At the PBEsol level, Bi2Mg2NaK (space group P4mm, tetragonal) (remark: without LO-TO splitting) shows a highest zone-center phonon of 253 cm⁻¹. According to PBEsol, scheelite-type ZnSrF4 (remark: without LO-TO splitting) has a highest zone-center phonon of 469 cm⁻¹. At the PBEsol level, ordered Hf0.5Ti0.5O2 (space group C2/m, monoclinic) (remark: without LO-TO splitting) shows a highest zone-center phonon of 804 cm⁻¹. At the SevenNet-l3i5 (machine-learned potential) level, CoTaGe (space group P4/nmm, tetragonal) (uniaxial strain ∥ [001]: -0.75%) (remark: without LO-TO splitting) shows a highest zone-center phonon of 289 cm⁻¹. According to PBEsol, TaFeF6 (space group Fm-3m, cubic) (ε = +2% along [001], all other strain components zero) (remark: without LO-TO splitting) has a highest zone-center phonon of 569 cm⁻¹. At the MACE-MPA-0 (machine-learned potential) level, Ru4Sr2Si3Ge (space group Amm2, orthorhombic) (remark: without LO-TO splitting) shows a highest zone-center phonon of 366 cm⁻¹. At the PBEsol level, Ge5C3 (space group Cm) (+2% biaxial strain in the (001) plane) (remark: without LO-TO splitting) shows a highest zone-center phonon of 916 cm⁻¹. According to r²SCAN, LaBiAl2O6 (space group R3) (+1% biaxial strain in the (0001) plane) (remark: without LO-TO splitting) has a highest zone-center phonon of 734 cm⁻¹.